r2SCAN meta-GGA run on V₃Al in No. 123, (100)-plane biaxial strain: -2.4% finished: volume = 13 Å³/atom
r2SCAN meta-GGA run on copper indium telluride (CuInTe₂) in No. 8 finished: density of states within about 0.4 eV of the Fermi level = 0.122 states/eV per atom, highest zone-centre vibration of the computed cell = 192.4 cm⁻¹
BEEF-vdW run on Ca6S5Se in C2/m finished: calculated band gap = 2.5 eV
DFT-LDA run on GePtO4 in I41md finished: hole mass (harmonic mean over directions) = 1.761 m_e
r²SCAN+SOC run on TaRuRhAl in I-4m2 finished: formation energy = -0.8 eV/atom
r²SCANh+SOC run on Zn₂SnGeAs₄ in No. 82 finished: calculated smallest direct gap = 0.826 eV
SCAN run on LiScS₂ in No. 164 finished: formation energy = -2.1 eV/atom
B3PW91 run on Au2ZnSiTe4 in I-4 finished: calculated band gap = 0.9 eV